Simulation summary

Formula	System	Functional	Remark	E<sub>seg</sub> vs. the same defect in bulk Si (negative = bound) [eV]
diffusion of the B interstitial or interstitialcy along the Σ3 (112)[1-10] symmetric tilt grain boundary in diamond-cubic Si	Q = 0	r²SCAN	not checked against measurements; a filled level lies in the conduction band, so the defect's own charge may not be the cell's	-1.27